Computed values

| Compound | Symmetry | Case | Theory | Remark | Result |
|---|---|---|---|---|---|
| hydroxylated wurtzite ZnO(10-10), with 3.0 terminal OH, 3.0 bridging OH and 3.0 H2O per nm² | - | band of the torsion of OH2 bonded to Zn (mixed with the bend of OH bonded to Zn; 4 modes per cell), 1.3 nm² cell | PBEsol | not checked against measurements; rough, from few k-points | in-plane IR intensity per cell (x + y) 5.4 km/mol |
| gaseous CoMe(CO)2⁺ | - | doublet, cation of: dicarbonyl(methyl)cobalt | PBE0-D3(BJ)//ωB97X-D3(BJ) | a ground state's spin is unsure | quartet–doublet electronic energy gap (E$_Q$ − E$_D$) 0.07 eV |
| alpha-PdCl$_2$(110) | - | reaction Pd* + 2 Cl* + NH3(g) → Pd vacancy + PdCl2(NH3)(g) at a top Pd atom (originally bonded to 4 Cl), 1.55 nm² cell | rev-vdW-DF2//r2SCAN+rVV10 | not checked against measurements | overall reaction energy per atom removed 3.03 eV |
| unsupported (100) nanosheet comprising 6 cationic layers of orthorhombic Pca21-ZrO$_2$ | - | polar axis c, with 2 × (O replaced by 2 F) on each face per 26 Å² cell | r2SCAN+rVV10 | not checked against measurements | ECoN in cation layer 1 from the surface (mean of both sides) 6.5; ECoN in cation layer 2 from the surface (mean of both sides) 6.8; ECoN in cation layer 3 from the surface (mean of both sides) 6.8 |
| a-InZnO (In:Zn = 1:5) | - | In atom (neighbours O at 2.05, 2.06, 2.10, 2.22 and 2.42 Å; nearest metal Zn at 2.92 Å; 4.22 Å from the defect) at interstitial H (charge 0; as H on metal; nearest metals Zn at 1.7 Å, Zn at 1.7 Å, Zn at 2.4 Å, Zn at 2.5 Å and Zn at 2.9 Å) | HSE06 on r2SCAN geometries | a learned potential made the glass; the structure isn't a minimum in HSE06; this form is never the stable one in HSE06 | site-projected s spin magnetisation (PAW sphere) -0.001 electrons; α minus β p-electron population in the atom's PAW sphere 0.001 electrons; local d spin magnetization in the PAW sphere 0.001 electrons |
| amorphous In-Ga-Zn oxide (In:Ga:Zn = 2:3:1) | - | Ga atom (bonded to 4 O and 1 H; to 4 O without the defect; 1.75 Å from the defect) at an O vacancy holding one H (charge -1; as H on metal; the missing O was bonded to 1 In and 2 Ga; nearest metals Ga at 1.6 Å, Ga at 2.2 Å, In at 2.5 Å, Ga at 2.7 Å and Ga at 3.5 Å) | LAK on r2SCAN geometries | such values missed their lab check; a learned potential made the glass; it may ionize in a larger cell; metals trap two of the electrons, and in HSE06 such forms are almost never as stable as charge +1 | nuclear quadrupole coupling constant C_Q of ⁷¹Ga -15.0 MHz |
| Be (beryllium) | P6$_3$/mmc, hexagonal | (10$\bar{1}$0) facet, 15.7 Å slab, relaxed in the 1×1 cell, cut between atomic planes 1.31 Å apart, for the outermost Be atom | r2SCAN | - | out-of-plane displacement Δz from the bulk site (positive outward) -0.15 Å; in-plane shift Δr$_∥$ from the bulk lattice site 0.00 Å; nearest-neighbor Be-Be distance 2.169 Å |
| MoOCl$_4$/a-HfO$_2$ with 6.7 surface OH groups per nm² | - | coverage 0.84 per nm², reacted: split into MoOCl3 (on O) and Cl (on Hf), 1 Mo-Cl bond opened | rev-vdW-DF2//r2SCAN+rVV10 | not checked against measurements; one small patch, and a learned potential made the glass; other products may be lower | reaction energy for chemisorption from the gas, with reaction at the surface (negative = exothermic) -1.96 eV |
| single gas-phase pair of neutral B and Cs atoms | - | lowest electronic state found, spin-unrestricted | scalar-relativistic MP2 | unlike r2SCAN's | excess of α over β electrons at an interatomic distance of 0.35 Å 0.00; excess of α over β electrons at an interatomic distance of 0.6 Å 0.00 |
| amorphous indium gallium zinc oxide with an atomic ratio of In:Ga:Zn = 1:3:2 | - | Ga atom (bonded to 4 O; 3.24 Å from the defect) at interstitial H (charge +1; as a hydroxyl; nearest metals Ga at 2.3 Å, Zn at 2.4 Å, Zn at 2.7 Å, Zn at 2.7 Å and Ga at 3.2 Å) | LAK on r2SCAN geometries | such values missed their lab check; a learned potential made the glass | nuclear quadrupole coupling constant C_Q of ⁷¹Ga 31.9 MHz |
| CHCHCHCH* dissociation into CHCHCH* and CH* on the Al-terminated θ-CuAl$_2$(001) surface | - | - | r2SCAN+rVV10//rev-vdW-DF2 | not checked against measurements | ΔE$_{rxn}$ (species adsorbed separately) -0.69 eV |
| gas-phase reaction Hdmap → CH3C(CH2)OH + HN(CH3)2 | - | Hdmap: 1-dimethylamino-2-propanol | CCSD(T)//PBE0-D3(BJ) | not checked against measurements | molar enthalpy of reaction at 298 K 65.8 kJ/mol |
| bare RuAl(110) | - | surface Ru atom (bonded to 6 Al and 4 Ru, and to 2 C of the adsorbate; 0.2 Å above the adsorbate-free surface's top heavy atom; one of 2 alike) beside intact adsorbed (benzene)(1,3-cyclohexadiene)ruthenium, coverage 1.00 per nm² | RPBE ΔSCF on r2SCAN+rVV10 geometries | its lab check passed, but had no case like this; partly dissociated, with a bond stretched by over 18%; at best metastable, as a reacted form is lower | Ru 3d5/2 chemical shift referenced to the substrate's own Ru 3d5/2 line 0.46 eV |
| additional F atom in a-W$_2$N | - | in one cell, at the highest saddle of the easiest endless path, with nearby atoms W 2.07, N 2.24, N 2.27, N 2.35, W 2.49 Å away | r2SCAN | a learned potential made the glass | partial charge on fluorine from Bader analysis -0.73 e; approximate partial molar volume of fluorine (per atom) 8.6 Å3; maximum atomic displacement in the host (occurring for N) 1.10 Å |
| alpha-quartz SiO2 | P3221 | Al on Si's site next to As on Si's site, charge +1, spin 1/2, about C1 symmetry, nucleus: O with 1 Si at 1.60 Å and 1 Al at 1.68 Å, 2.77 Å from the atom with the most spin | PBEsol on HSE06 geometries | HSE06, which gave the structure, may spread the hole too far | ¹⁷O A$_{iso}$ -2.60 MHz; ¹⁷O anisotropic HFCC A$_{aniso}$ (A∥ = A$_{iso}$ + 2A_aniso) -18.5 MHz; ¹⁷O quadrupole coupling constant -2.76 MHz; local spin population from Voronoi analysis 0.121 electrons |
| a-InZnO (In:Zn = 2:1) | - | O atom (bonded to 1 In and 3 Zn; 2.92 Å from the defect) at an O vacancy holding one H (charge +1; as H on metal; the missing O was bonded to 2 In and 2 Zn; nearest metals In at 2.1 Å, Zn at 2.2 Å, Zn at 2.6 Å, In at 2.6 Å and Zn at 3.3 Å) | HSE06 on r2SCAN geometries | such values missed their lab check; a learned potential made the glass | ¹⁷O C_Q -1.73 MHz |